First-principles data

crystal	symmetry	case	theory	remark	result
Cu3MoS4	P-43m	-	DFT-HSE06	-	max. abs. magnetic moment per Mo atom (within atomic spheres) 0.58 Bohr magnetons
Ba2AuZrTe5	Cmc21	gold-197 Mössbauer spectra	r2SCAN+rVV10	-	Au Mössbauer ΔEQ -0.32 mm/s; principal EFG component Vzz at the Au site -3.02 ×10²¹ V/m²; EFG asymmetry (Au) 0.07
YMn2Ga5	I4/mmm	-	r2SCAN + SOC	-	mL(Mn) with spins along the c direction 0.013 Bohr magnetons; mL(Mn) with spins along the a direction 0.011 Bohr magnetons
C2/m SrBi2O4(100) on P-3m1 SrMg2Bi2(0001)	-	-	r2SCAN+rVV10 with HSE06 band edges	this method missed its lab check	conduction band lineup (SrBi2O4 measured from SrMg2Bi2) -0.18 eV
NaLi4Zn3F12	Im-3	-	DFT-HSE06	-	computed energy gap 0.11 eV
CrPt2Sn4	R-3m	-	r2SCAN + SOC	-	magnetocrystalline anisotropy energy -1.6 meV per magnetic atom
AgCoRhF6	P312	-	r2SCAN+U	-	one-dimensional r.m.s. amplitude of vibration of silver atoms at 298 K 0.119 Å; one-dimensional r.m.s. amplitude of vibration of cobalt atoms at 298 K 0.112 Å; one-dimensional r.m.s. amplitude of vibration of rhodium atoms at 298 K 0.101 Å; one-dimensional r.m.s. amplitude of vibration of fluorine atoms at 298 K 0.136 Å
Cs2TlTa6Cl18	R-3	-	r2SCAN+rVV10	-	computed minimum vertical gap between the valence and conduction bands 0.31 eV; computed Eg^SOC 0.27 eV
rhombohedral Al6Ge5(10-11) on a chalcopyrite AgInTe2(110) substrate	-	-	r2SCAN+rVV10	-	work of separation 0.54 J/m²; dipole-induced potential shift at the interface -0.08 eV
CuTe on ZnO(0001)	-	-	r2SCAN with HSE06 band edges	this method failed its lab check	electron injection barrier -0.16 eV; hole injection barrier 2.66 eV
MoIrPt2	Pmm2	-	DFT-r2SCAN	-	Ir quadrupolar coupling magnitude 64.3 MHz; maximum iridium nuclear quadrupole resonance (NQR) frequency 32.2 MHz
Ti3O3N2	Cm	-	r2SCAN + SOC	-	S (undoped, τ ∝ 1/DOS, 900 K) -982 uV/K
CsGeTaS5	P-1	holes	HSE06 + SOC	-	max. power factor/τ (T = 300 K) 11 ×10¹⁰ W/(m K² s); max. power factor/τ (T = 600 K) 19 ×10¹⁰ W/(m K² s); max. power factor/τ (T = 900 K) 25 ×10¹⁰ W/(m K² s)
lithium cyanamide	I4/mmm	calculated at 600 K	DFT-r2SCAN	-	heat-carrier mean free path (median) 14 nm; median lifetime of the phonons responsible for heat conduction 2.9 ps
La2CoNi2	Immm	-	r2SCAN + SOC	-	magneto-crystalline anisotropy energy density K_MCA 0.13 MJ/m³; magnetocrystalline anisotropy energy 0.077 meV per magnetic atom
cubic diamond (carbon)	-	P–P complex (P_C–P_C)	DFT-r2SCAN	P_C–P_C(0) is lower with its parts further apart	pair binding energy (isolated defects minus complex) for (P_C-P_C)^{×} from P_C^{×} + P_C^{×} -0.40 eV